| Compound | Symmetry | System | Theory | Remark | Result |
|---|---|---|---|---|---|
| ferroelectric orthorhombic hafnium(IV) oxide | - | tantalum–hydrogen complex (Ta_Hf–H_i), charge state -3, total spin 1/2, approximate point group C1 | PBEsol on HSE06 geometries | the electron may be partly the host's own | N↑ − N↓ summed over all H atoms 0.07 electrons; N↑ − N↓ summed over all Hf atoms 0.13 electrons; N↑ − N↓ summed over all O atoms 0.26 electrons; N↑ − N↓ summed over all Ta atoms 0.54 electrons |
| I elimination from adsorbed cyclo[C(CH3)(SiI2)CHCHCHCH] to cyclo[C(CH3)(SiI)CHCHCHCH]* and I* on the ZrSi2(021) surface terminated by Si (axes c < a < b) | - | - | r²SCAN+rVV10//rev-vdW-DF2 | the same calculation in rev-vdW-DF2 missed its lab check; the saddle has no imaginary mode on a rigid slab; the barrier may be too low, as DFT didn't follow the whole path | reaction barrier measured from the adsorbed reactant 0.33 eV |
| gaseous Sn(NEtMe)3 | - | name: tris(ethylmethylamido)tin | ωB97M-V//ωB97X-D3(BJ) | - | weight of H-centered 1s orbitals in the vertical-ionization hole orbital 7 % |
| hydroxylated monoclinic ZrO2(-111), with 4.5 bridging OH per nm² | - | Si atom (bonded to 2 H and N, and to 2 O of the surface) of intact adsorbed SiH3(NiPr2), coverage 0.75 per nm² | HSE06 ΔSCF on r²SCAN+rVV10 geometries | not checked against measurements; a bond of the surface opens | Si 2p3/2 BE shift from the gas-phase SiH3(NiPr2) value for Si with bonds to 3 H and N -0.88 eV |
| Zn4SeS3 | P-43m | silicon interstitial, ordered alloy | DD-RSH-CAM | a lower state may be missing; this method missed its lab check | (2+/0) transition level above the valence band 2.11 eV; (2+/0) transition level below the conduction band 1.60 eV |
| hydroxylated α-Al2O3(0001), with 15.3 bridging OH per nm² | - | band of the Ru-C stretch of C bonded to three C and Ru (mixed with the antisymmetric Ru-C stretch of CH bonded to two C and Ru; one mode per cell) at the reacting site after the step O-H* + Ru(EtCp)2 → O-Ru(EtCp)* + EtCpH, 1.4 nm² cell | r²SCAN+rVV10 | such values missed their lab check in r2SCAN+rVV10; the product may have lower forms | harmonic vibrational wavenumber ν̃ 448 1/cm; harmonic freq. (deuterated, H → D) 421 1/cm |
| CH3CH2I(ads) → C2H5(ads) + I(ads) on Mo(110) at a F precoverage of 10.7 nm⁻² | - | lateral cell area: 1.12 nm² | RPBE//rev-vdW-DF2 | the layer rearranges into a higher form than its reference, and a lower one may exist; the layer has a lower arrangement that the search missed; further bonds break past the saddle | activation energy of the reverse reaction from the separately adsorbed products 1.62 eV |
| SiCl4 adsorbed on Si-terminated CoSi2(111) precovered with 3.4 acac per nm² | - | 1.49 nm² cell, acac: acetylacetonate | RPBE//rev-vdW-DF2 | the same calculation in rev-vdW-DF2 missed its lab check on clean surfaces; the surface itself rearranges; the layer rearranges into a lower form than its reference; the layer has a lower arrangement that the search missed; the clean surface's cell may differ in width | adsorption energy penalty vs. the clean surface (positive = weaker binding) -0.04 eV |
| aqueous-phase deprotonation step [Ca(C4H4O6)(H2O)5] → [Ca(C4H4O6)(OH)(H2O)4]⁻ + H⁺ | - | ligand, in any protonation state: L-tartrate | LC-ωPBE-D3(BJ)/SMD//B3LYP-D4 with no outer waters and a literature proton hydration energy | the same calculation in ωB97M-V/SMD missed its lab check; the method's mean absolute error on like measurements is 4.1 log units | −log₁₀ Ka (T = 25 °C) 17.9 |
| amorphous SnO2 | - | reaction Sn-O + NH3 → Sn-NH2 + H-O of one molecule with one Sn-O bond, at one 2.01 Å bond picked for a low transition state, with the attacked Sn bonded to 6 O, and the leaving O to 3 Sn at angles of 132° and 138° to the bond | PBE0-D3(BJ) on r²SCAN+rVV10 geometries | not checked against measurements; a learned potential made the glass; other bonds change too; the search is unsure in glasses with a metal | ΔE(free molecule + empty glass → pre-reaction complex) -0.73 eV |
| reaction C6H6* → cyclo[CCHCHCHCHCH]* + H* on Ru/Si-terminated CsCl-type RuSi(110) precovered with 14.4 Si per nm² | - | lateral cell area: 0.97 nm² | harmonic transition-state theory on rev-vdW-DF2 | this method missed its lab check on clean surfaces' barriers | base-10 logarithm of the forward reaction rate constant in s⁻¹ at 200 °C -0.8; base-10 logarithm of the forward reaction rate constant in s⁻¹ at 300 °C 1.4; base-10 logarithm of the forward reaction rate constant in s⁻¹ at 400 °C 3.0; log10 of the reactive sticking coefficient at 300 °C -9.5 |
| dissociation of Si3H8* into SiH3SiH2SiH2* and H* on the Si-terminated C54 TiSi2(111) surface precovered with 5.9 I atoms/nm² | - | lateral cell area: 1.36 nm² | RPBE//rev-vdW-DF2 | the surface itself rearranges; an adsorbed state may be short-lived; the layer has a lower arrangement that the search missed; the layer rearranges into a higher form than its reference, and a lower one may exist | activation energy of the reverse reaction from the separately adsorbed products 0.55 eV |
| amorphous In-Ga-Zn oxide (In:Ga:Zn = 2:3:1) | - | Ga atom (bonded to 4 O; 3.67 Å from the defect) at an O vacancy (charge +2; the missing O was bonded to 2 In and 2 Ga; nearest metals Ga at 2.4 Å, In at 2.5 Å, Ga at 2.6 Å, In at 2.9 Å and In at 3.6 Å) | LAK on r²SCAN geometries | such values missed their lab check; a learned potential made the glass | NQCC C_Q for Ga-71 15.3 MHz |
| F diffusion along the (10-11)[1-210] symmetric tilt grain boundary in hcp Ru | - | - | r2SCAN | this method missed its lab check | diffusion barrier of the F_RuV_Ru pair along [1-210] 2.50 eV; diffusion barrier of the F_RuV_Ru pair along [10-1-2] 3.08 eV; diffusion barrier of interstitial F along [1-210] 0.53 eV; diffusion barrier of interstitial F along [10-1-2] 1.80 eV |
| Cl2 on the α-cristobalite SiO2(101) facet with 4.9 F atoms per nm² | - | 0.61 intact molecules per nm² | HSE06-D3//r²SCAN+rVV10 | not checked against measurements | adsorption energy (negative if bound) -0.26 eV |
| zinc blende GaN co-doped with 2.08% Li and 4.17% Ti on the cation sites | - | relaxed lattice parameters and positions (zero stress), one Ga45Ti2LiN48 SQS, no configurational averaging | r²SCAN+rVV10 | the same calculation in HSE06 missed its lab check | theoretical band gap (counting any defect levels) 1.87 eV |
| Si-N bond breaking by H2O (aqueous, Si3N4 cluster model SiF3-N(SiH3)2) | - | no extra explicit H2O, [etchant] = 1 M, associative mechanism | r²SCAN-D4/SMD//B3LYP-D4 | this method missed its lab check | Gibbs free energy of the reactant complex relative to the separated reactants at 25 °C 17.4 kJ/mol; free energy of the Si–O bond-forming transition state TS1 relative to the isolated reactants at 25 °C 24.8 kJ/mol; Gibbs free energy of the first intermediate (adduct) relative to the separated reactants at 25 °C 23.6 kJ/mol; relative Gibbs energy of TS2 (hydrogen transfer, 25 °C, separated reactants as zero) 103.0 kJ/mol; Gibbs free energy of the second intermediate (adduct) relative to the separated reactants at 25 °C 0.1 kJ/mol; G_rel of the 3rd TS (Si-N bond-breaking step, T = 25 °C, zero at isolated reactants) 3.5 kJ/mol |
| lanthanum disilicide | I41/amd | vacancies created by randomly removing La atoms, defect-to-lattice-site ratio 6.2:100, corresponding to 19% of the lanthanum positions | PBEsol | from only two cells | typical dNN(La–La) 4.00 angstrom; typical dNN(La→Si) 3.08 angstrom; typical dNN(Si–Si) 2.32 angstrom |
| trinickel silicide | Pm-3m | vacancy-mediated migration of lanthanum, Ni-site species + V_Ni pair, chemical-potential range cut off by elemental precipitation or spontaneous vacancies, stability against other compounds not imposed | optB86b-vdW on r²SCAN geometries | the same calculation in r2SCAN missed its lab check; an upper bound; diffusion in real samples may be far faster | Ni-rich activation energy for diffusion via equilibrium vacancies 1.80 eV; Si-rich activation energy for diffusion via equilibrium vacancies 1.20 eV |
| zirconium(IV) silicate | I41/amd | phosphorus–vacancy complex (P_Si–V_Si), charge 0, spin 1/2, about Cs symmetry, nucleus: Zr with 8 O at 2.11 to 2.26 Å, 2.15 Å from the atom with the most spin | DD-PBE0 on HSE06 geometries | - | CQ(⁹¹Zr) -22.5 MHz; atomic spin population (Voronoi partitioning) -0.018 electrons |
| Si vacancy near the Si3N4/Si(001) interface | - | d = 2.5 Å into Si from interface 1, 4 bonded Si neighbours | HSE06 | one site in one model; its rebonding leaves an atom further out short of a bond | total spin magnetic moment (q = -2) 0.00 μB; minimum Si–Si distance across the vacancy (q = -2) 2.46 angstrom |
| (0001) face of wurtzite-structure ZnO after hydroxylation, carrying 5.6 OH bridges per nm² | - | N atom (bonded to 2 C and Hf; one of 2 alike) of intact adsorbed Hf(NMe2)4, surface coverage 0.92 nm⁻² | PBEsol ΔSCF on r²SCAN+rVV10 geometries | not checked against measurements; the slab has an unscreened polarization field; a bond of the surface opens | N 1s core-electron binding energy shift (ΔCEBE) relative to N coordinated by 2 C and one Hf in the free TDMAH molecule -2.56 eV |
| aqueous conversion of [Zn(C3H4N2)2(OH)(H2O)]⁺ (distorted tetrahedral, singlet, ligand bound by 2 ring N, protonated at ring N ×2) to [Zn(C3H4N2)2(OH)(H2O)2]⁺ (trigonal bipyramidal, singlet, ligand bound by 2 ring N, protonated at ring N ×2) | - | balanced by liquid water; ligand, in any protonation state: imidazole | PBE0-D3(BJ)/SMD//B3LYP-D4 with no outer waters | not checked against measurements | standard Gibbs energy change at 25 °C 16.1 kJ/mol |
| reaction HI* → H* + I* on Ir(111) precovered with 2.5 Me-amd per nm² | - | 1.61 nm² cell, Me-amd: N,N'-dimethylacetamidinate | harmonic transition-state theory on rev-vdW-DF2 | this method missed its lab check on clean surfaces' barriers; the saddle is mainly another motion than the bond's breaking | base-10 logarithm of the forward reaction rate constant in s⁻¹ at 200 °C 10.3; base-10 logarithm of the forward reaction rate constant in s⁻¹ at 300 °C 10.8; base-10 logarithm of the forward reaction rate constant in s⁻¹ at 400 °C 11.1; log10 of the reverse rate coefficient in s⁻¹ per surface site at 300 °C, for unit coverages of the reacting species -3.0 |
| a regular In-O bond near the interface of Al2O3 on cation-terminated In0.5Ga0.5As(001) | - | 0.5 Å into the amorphous Al2O3 from interface 1, the upper cation-terminated (001) face of In0.5Ga0.5As against Al2O3, total charge 0, reaction: In-O + H2O → In-OH + H-O | RPBE + transition-state theory with a kT/h prefactor | one path at one site in one model; not checked against measurements | log10 of the zero-point-energy-corrected forward reaction frequency in Hz (s⁻¹) at 125 °C 7.2; log10 of the zero-point-energy-corrected forward reaction frequency in Hz (s⁻¹) at 400 °C 9.7 |
| silicon native-oxide cluster Si(OSiH3)2(SiH3)-H: Si-H cleavage by aqueous OH⁻ with N(CH3)4⁺ | - | microsolvated by 3 additional H2O, c(preassociated etchant) = 1 mol/L, associative path | LC-ωPBE-D3(BJ)/SMD//B3LYP-D4 | this method missed its lab check | Gibbs free energy of the reactant complex relative to the separated reactants at 25 °C 24.9 kJ/mol; Gibbs free energy of the first transition state (Si-O bond formation and H transfer) relative to the separated reactants at 25 °C 34.2 kJ/mol; Gibbs free energy of the first intermediate (adduct) relative to the separated reactants at 25 °C -10.1 kJ/mol; ΔG of TS2 vs. separated reactants (Si–H cleavage, 25 °C) 17.3 kJ/mol; Gibbs free energy of the second intermediate (bond cleaved, new group on the central atom) relative to the separated reactants at 25 °C 7.4 kJ/mol; G(product complex) − G(separated reactants) at 25 °C -105.8 kJ/mol |
| fluorinated anatase TiO2 (101) with 5.2 terminal F per nm² plus 5.2 bridging F per nm² | - | C atom (bonded to 3 H and C; C-C 1.49 Å) of intact adsorbed acetylacetone (enol), surface coverage 0.86 nm⁻² | r²SCAN+rVV10 | a bond of the surface opens | shortest C–H bond 1.09 angstrom; C-H bond length (max) 1.10 angstrom; height above the topmost non-hydrogen atom of the adsorbate-free surface 1.9 angstrom |
| CaTiO3 (perovskite, 8 f.u. cell, 4 La in place of Ca, 4 Sc in place of Ti) | - | one special quasirandom structure, stress-free geometry, space group P1, pseudocubic a ≤ b ≤ c, mechanically clamped single domain at 0 K | PBEsol | the same calculation in r2SCAN+rVV10 missed its lab check; the perovskite cell's tilts and polarity may come from its cation order; functionals disagree over twofold along one direction; the cell is polar, so this may be a frozen ferroelectric's response; r2SCAN+rVV10 overestimates undoped CaTiO3's permittivity | avg. static dielectric constant κ 56.9; static dielectric constant ε0 in the a direction 60.0; static relative permittivity along the b axis 66.9; static k value in the c direction 43.7 |
| CH3CH(CH3)NH2 on Al-terminated NiAl(100) | - | - | detailed balance with unit sticking on r²SCAN+rVV10//rev-vdW-DF2 | the same calculation in rev-vdW-DF2 missed its lab check on binding energies | log10 of the desorption rate constant in s⁻¹ at 200 °C 0.6; log10 of the desorption rate constant in s⁻¹ at 300 °C 3.4; log10 of the desorption rate constant in s⁻¹ at 400 °C 5.3 |
| H-covered Si0.5Ge0.5(100) surface (2×1, 1 H on each dimer atom) | - | etch step Cl2(g) → Cl (on the site's neighbour Ge) + Cl (on the site's own Si), with the surface's Si-Ge parted (the first reaction of Cl2 near the Si-Si back bond of (*Ge)(*GeH)(*Si)SiH), at a site with one Si that starts bonded to H at 1.49, Si at 2.36, Ge at 2.40 and Ge at 2.45 Å, 1.22 nm² cell | transition-state theory on rev-vdW-DF2//r²SCAN+rVV10 | r2SCAN+rVV10 missed its lab check on barriers; another bond may react more easily; one random arrangement of the alloy | decadic logarithm of the barrier-crossing frequency per vacant site in s⁻¹ from the gas at 1 Torr and 25 °C 4.3; decadic logarithm of the barrier-crossing frequency per vacant site in s⁻¹ from the gas at 1 Torr and 250 °C 3.7; decadic logarithm of the barrier-crossing frequency per vacant site in s⁻¹ from the gas at 1 Torr and 600 °C 3.6; log10 of the forward rate constant (s⁻¹) at 25 °C, starting from the adsorbed reactant 9.4; log10 of the forward rate constant (s⁻¹) at 250 °C, starting from the adsorbed reactant 10.7; log10 of the forward rate constant (s⁻¹) at 600 °C, starting from the adsorbed reactant 11.4 |
| β-phase Ga2O3 (010) facet with a hydroxyl layer of 5.8 terminally bound and 5.8 bridge-bonded OH per nm² | - | surface Ga atom (bonded to 5 O, and to N of the adsorbate; 1.7 Å below the adsorbate-free surface's top heavy atom) beside the adsorbed product of the step O-H* + Zr(NMe2)4 → O-Zr(NMe2)3* + HNMe2, surface coverage 0.73 nm⁻² | r²SCAN ΔSCF on r²SCAN+rVV10 geometries | its lab check passed, but had no case like this; the product may have lower forms | Ga 2p3/2 core-level shift with respect to the substrate line -0.42 eV; Ga 2p3/2 initial-state shift vs. the substrate line -0.29 eV; final-state component of the Ga 2p3/2 CLS (referenced to the substrate line) -0.13 eV |
| amorphous GeSe | - | reaction Ge-Se + CH3OH → Ge-OCH3 + H-Se of one molecule with one Ge-Se bond, at one 2.42 Å bond picked as typical, with the attacked Ge bonded to 3 Se and 1 Ge, and the leaving Se to 2 Ge at an angle of 93° to the bond | PBE0-D3(BJ) on r²SCAN+rVV10 geometries | a learned potential made the glass | theoretical band gap at Γ of the host cell before the molecule is added 1.92 eV; theoretical zone-center band gap of the supercell with the intact molecule next to the reaction site 1.97 eV; theoretical band gap Eg of the simulation cell (Γ point, product) 1.81 eV |